* gas-phase dipolar dissociation e⁻ + RhH(CO)$_{3}$ → RhH(CO)$_{2}$⁻ + CO⁺ + e⁻: r²SCAN-D4//ωB97X-D3(BJ) (remark: not checked against measurements) thermochemical threshold at 0 K 14.06 eV
* C [Fd-3m], Mg on C's site, charge -1, spin 1/2, about C3v symmetry, nucleus: Mg with 12 C at 1.83 to 2.57 Å, part of the defect, 1.88 Å from the atom with the most spin: PBEsol on HSE06 geometries (remark: not a gapped ground state in this method; the isotropic part lacks core polarization) isotropic hyperfine constant a(²⁵Mg) 3.33 MHz, dipolar hyperfine constant b(²⁵Mg) with A∥ = a + 2b -3.33 MHz
* gaseous CoMe(CO)2, name: dicarbonyl(methyl)cobalt: ωB97M-V//ωB97X-D3(BJ) (remark: spin-contaminated) Co(3d) character of the attached electron's orbital at the anion's equilibrium geometry 88 %, Co(4s) character of the attached electron's orbital at the anion's equilibrium geometry 10 %, excess-electron orbital RMS radius (optimised anion) 1.0 Å
* solid Hf(C14H18Si2)(NEt2)2 (C14H18Si2 has SMILES C[Si]1(C)c2ccc[c-]2[Si](C)(C)c2ccc[c-]21), molecular crystal, space group P21/c, 4 formula units per primitive cell, hypothetical packing copied from the Zr analogue: r²SCAN+rVV10//rev-vdW-DF2 (remark: the same calculation in rev-vdW-DF2 missed its lab check on differences between like compounds) energy of sublimation in the static-lattice approximation 149.6 kJ mol⁻¹, heat of sublimation at 298 K (approximated as static energy − 2RT) 144.6 kJ mol⁻¹
* surface reaction CH$_{2}$C_ads → CH$_{2}$_ads + C$_{ads}$ over Rh(111): harmonic transition-state theory on optB88-vdW//rev-vdW-DF2 (remark: the same calculation in rev-vdW-DF2 missed its lab check on barriers) log10 k$_{f}$(200 °C) in s⁻¹ -3.6, log10 k$_{f}$(300 °C) in s⁻¹ -0.7, log10 k$_{f}$(400 °C) in s⁻¹ 1.4, log10 of the reverse rate constant in s⁻¹ at 300 °C, per site at unit coverages 3.4
* Ti [P6$_{3}$/mmc, hexagonal], oxygen interstitial at an ⟨a⟩ edge dislocation with {10-10} glide plane, 1/3⟨11-20⟩(1$\bar{1}$00) slip system, line direction ξ = [0001], 1 defect per 9.2 Å of line length: DFT (PBEsol) nearest-neighbor distance of O in the bulk 2.06 Å, Löwdin atomic charge on O (bulk) -0.63 e
* sapphire (Al$_{2}$O$_{3}$), Si at the Al position (Si$_\text{Al}$), charge 0, spin 1/2, about C3 symmetry, nucleus: Al with 6 O at 1.80 to 1.98 Å, 3.7 Å from the atom with the most spin, mean of 3 alike: DD-PBE0 on HSE06 geometries (remark: this charge is never the stable one) ²⁷Al nuclear quadrupole coupling constant (NQCC) -4.70 MHz, spin-up minus spin-down electron count in the atom's Voronoi cell 0.004 electrons
* asymmetric 33.6° grain boundary (-2 -13 5)/(-3 -3 2) (Σ33) in fcc Ir: DFT (PBEsol) (remark: not checked against measurements) excess energy of the grain boundary per unit area 2.11 J m-2
* tetragonal (P42/nmc) HfO2 with Ba on 6.25% of the cation sites and Mo on 6.25% of the cation sites, stress-free, one quasi-random Hf28Ba2Mo2O64 cell: r²SCAN+rVV10 (remark: not checked against measurements; the tetragonal cell is distorted, and is tetragonal only on average) orientationally averaged ε$_{∞}$ 4.85
* amorphous Si$_{3}$N$_{4}$ surface with 4.3 NH$_{2}$ nm⁻² and 4.3 NH nm⁻², reaction N-H* + Ru(tmm)(CO)3 → N-Ru(CO)3(tmm·H)* (Ru(tmm)(CO)3 = tricarbonyl(trimethylenemethane)ruthenium) at a full inhibitor layer of benzotriazole (bound by benzotriazole + NH2* → C6H4N3* + NH3; 3.4 per nm²), 1.16 nm² supercell, gas pressure 10 Pa: transition-state theory on optB88-vdW//r²SCAN+rVV10 (remark: not checked against measurements; a higher saddle may lie on the way; from a constrained structure, not a true saddle; its edge-sharing tetrahedra may be unusually reactive; one patch of a glass that a learned potential made; the product can fall back, so it assumes a further step that takes 1 s; the slab has a lower form; the true top may be higher; with estimated vibrations) log10 of the site-normalised net rate (s⁻¹) at 150 °C, parallel reactions not considered -31.7, log10 of the site-normalised net rate (s⁻¹) at 250 °C, parallel reactions not considered -28.3, log10 of the site-normalised net rate (s⁻¹) at 350 °C, parallel reactions not considered -25.9
* TiN(111) fully covered by F atoms sitting where the next N layer would be, tricarbonyl(trimethylenemethane)ruthenium adsorbed, supercell area of 0.93 nm²: r²SCAN+rVV10 μ$_{cell}$(after adsorption) − μ$_{cell}$(before adsorption), positive for the positive end outward 0.33 e Å, adsorbate-induced work function shift -0.65 eV, ZPE correction to the adsorption energy 0.01 eV, entropy of adsorption in the harmonic approximation at 250 °C and 1 bar -173 J/(mol K)
* m-HfO$_{2}$, Si at the Hf position (Si$_\text{Hf}$), neutral, Si relaxed off the site, 1e20 defects/cm³, axes a < b < c: HSE06 (partly with r²SCAN force constants) + T-matrix and Boltzmann transport (remark: the same calculation in r2SCAN missed its lab check; the host's anharmonic force constants fit less well than usual) κ$_{L}$ along a at 300 K 9.86 W m-1 K-1, κ$_{L}$ along b at 300 K 10.4 W m-1 K-1, lattice thermal conductivity κ$_{L}$ along c* at 300 K 8.63 W m-1 K-1
* iridium-terminated CsCl-type IrAl(111) with an atomically flat, uncontaminated surface, 1×1 surface unit cell: LAK + Boltzmann transport (remark: the same calculation in r2SCAN missed its lab check on pure metals) surface diffuseness 1 − p (0 = fully specular) 0.704, surface-scattering contribution to the resistivity–thickness product per surface, thick-film limit 34.37 μΩ cm nm, 1 - p, unrelaxed (0 for a specular surface) 0.703, surface-scattering contribution to the resistivity–thickness product per surface, thick-film limit, for fully diffuse scattering (p = 0) 48.85 μΩ cm nm
* CuAl$_{2}$ [I4/mcm, tetragonal], bound F–vacancy pair, with the vacancy on the Al site,, F coordinated by 2 Al: r2SCAN meta-GGA (remark: rough, from a coarse k-mesh) relaxation volume ΔV$_{rel}$ 5.8 Å^3
* pristine Cu(111) against a methylated amorphous SiO$_{2}$ model of SiOCH bearing 2.8 Si-CH$_{3}$ and 1.4 OH groups per nm², initial uptake of bis(ethylcyclopentadienyl)ruthenium after the inhibitor pyrrole (100 Pa; a layer with a one-molecule gap in each cell wherever it stays), P$_{prec}$ = 10 Pa: transition-state theory on optB88-vdW//r²SCAN+rVV10 (no better than guessing on published processes) (remark: r2SCAN+rVV10 missed its lab check on sticking probabilities; first steps on ideal surfaces, not a film's selectivity; one patch of a glass that a learned potential made; the limits are for a further step that takes 1 s or no time; the slab may have a lower form; this approach missed its lab check on selectivity; uptake on Cu(111) is rough; uptake on SiOCH may be too high) lower limit of log10 r$_{uptake}$(Cu(111)) − log10 r$_{uptake}$(SiOCH) at 150 °C 9.4, lower limit of log10 r$_{uptake}$(Cu(111)) − log10 r$_{uptake}$(SiOCH) at 250 °C 9.8, lower limit of log10 r$_{uptake}$(Cu(111)) − log10 r$_{uptake}$(SiOCH) at 350 °C 7.6, upper bound of log_10(r_Cu(111)/r_SiOCH), r = uptake rate, at 150 °C 18.1, upper bound of log_10(r_Cu(111)/r_SiOCH), r = uptake rate, at 250 °C 13.2, upper bound of log_10(r_Cu(111)/r_SiOCH), r = uptake rate, at 350 °C 10.4
* α-As2Te3 [C2/m], In on As's site, on the 4i site with 6 Te neighbours at a mean 2.87 Å: r²SCAN+rVV10 with HSE06 band edges (remark: a further charge may be stable; this method missed its lab check) only stable charge state q 0.00 e
* gaseous YCl2(SMe)⁺, doublet, cation of: dichloro(methanethiolato)yttrium: ωB97X-D3(BJ) Hirshfeld charge of the yttrium atom 1.00 e, partial charge per Cl atom (Hirshfeld) -0.20 e, Hirshfeld charge on the methanethiolato ligand 0.40 e, Hirshfeld spin population ρ$_{spin}$(Y) 0.03, Hirshfeld spin population per Cl atom 0.01, Hirshfeld spin population on the methanethiolato ligand 0.95
* bulk LaF3 [P-3c1], etch reaction LaF3(s) + NMe3(g) → LaF3(NMe3)(g): r²SCAN+rVV10 overall reaction energy per removed atom 3.41 eV
* exit-channel complex of the gas-phase MoF$_{6}$ + AlI$_{3}$ → MoF$_{5}$I + AlFI$_{2}$ ligand exchange, 2S+1 = 1: ωB97X-D3(BJ) molar entropy at 298 K and 1 bar referenced to the isolated reactants -175.2 J/(mol K), internuclear distance R(F–Al) of the additional bond between the two reactant fragments 1.77 Å, Mayer bond order of the additional F–Al bond between the two reactants 0.66, sum of Hirshfeld atomic charges Σq over the fragment from reactant 1 -0.13 e
* clean W(110) surface, reaction [C4H10O3P]* + Mo(CO)6 → [C4H10O3P]Mo(CO)5* + CO at a full inhibitor layer of butylphosphonic acid (bound by BuPO3H2 → PC4H10O3* + ½ H2; 5.4 per nm²), less one molecule per cell,, 1.48 nm² supercell, gas pressure 10 Pa: transition-state theory on optB88-vdW//r²SCAN+rVV10 (remark: not checked against measurements; a higher saddle may lie on the way; from a constrained structure, not a true saddle; the reference layer relaxed to a lower form; the separated products may be too high; with estimated vibrations) log10 of the site-normalised net rate (s⁻¹) at 150 °C, parallel reactions not considered -17.0, log10 of the site-normalised net rate (s⁻¹) at 250 °C, parallel reactions not considered -14.2, log10 of the site-normalised net rate (s⁻¹) at 350 °C, parallel reactions not considered -12.2
* monoclinic Ga$_{2}$O$_{3}$, In at the Ga position (In$_\text{Ga}$), Ga(oct) site, charge state 0, [defect] = 1 × 10²⁰ cm⁻³: r²SCAN + T-matrix and Boltzmann transport (remark: this method missed its lab check) average phonon-defect scattering rate at 1.5 THz due to the mass difference only 0.21 ns⁻¹, average phonon-defect scattering rate at 2 THz due to the mass difference only 0.91 ns⁻¹, average phonon-defect scattering rate at 3 THz due to the mass difference only 7.8 ns⁻¹, average phonon-defect scattering rate at 4 THz due to the mass difference only 23 ns⁻¹, average phonon-defect scattering rate at 6 THz due to the mass difference only 14 ns⁻¹
* ZB InAs, Au interstitial (Au$_\text{i}$): DD-RSH-CAM (remark: a lower state may be missing; this method missed its lab check) most positive thermodynamically stable charge state 1 e, minimum stable charge q$_{min}$ 0.00 e
* substrate-free ZrO$_{2}$ film with a thickness of 6 cation layers, cut parallel to the (001) plane of the polar Pca21 crystal, polar direction c, 27 Å² surface cell with 1 H⁺ attached to the negative face and 1 F⁻ to the positive face: r²SCAN+rVV10 (remark: not checked against measurements; sensitive to the arrangement of H; the k-mesh can miss a band edge) EA (bulk band edge, positive polar face) 2.21 eV, electron affinity (EA) based on the bulk conduction band edge, on the face with negative polarisation charge 2.43 eV
* tetragonal (P42/nmc) HfO2 with Ba on 3.12% of the cation sites and Nb on 6.25% of the cation sites, stress-free, one quasi-random Hf29Nb2BaO64 cell: r2SCAN meta-GGA (remark: the same calculation in r2SCAN+rVV10 missed its lab check; the tetragonal cell is distorted, and is tetragonal only on average) average clamped static dielectric constant 31.7, smallest principal static relative permittivity, strain-clamped 22.5, second-largest principal static permittivity at constant strain 33.9, largest principal static ε$_{r}$ at constant strain 38.8